1. a free-standing (111) film of 5 cation layers cut from non-polar orthorhombic (Pbcn) ZrO2, indexed on a 5.0 × 5.6 × 5.2 Å cell, with 4 H2O taken up on each face per 48 Å² cell: PBEsol on r2SCAN+rVV10 geometries (remark: not checked against measurements) E_rel of the parent crystal (reference: bulk monoclinic P21/c) 159.5 meV per cation
2. free-standing HfO2 slab (parent phase: tetragonal P42/nmc, orientation: (112), cation layers: 8), indices for (a, b, c) = (3.6, 3.6, 5.2) Å, 1 NH3(ads) per 36 Å² on each side: PBEsol on r2SCAN+rVV10 geometries (remark: not checked against measurements) E_rel of the parent crystal (reference: bulk monoclinic P21/c) 134.8 meV per cation
3. a free-standing (011) film of 8 cation layers cut from polar orthorhombic (Pca21) Hf0.5Zr0.5O2, polar axis c, Hf and Zr in alternate planes, with 1 × (O replaced by 2 Cl) on each face per 37 Å² cell, faces named by its polarization as cut: r2SCAN on r2SCAN+rVV10 geometries (remark: not checked against measurements) E_rel of the parent crystal (reference: bulk monoclinic P21/c) 54.6 meV per cation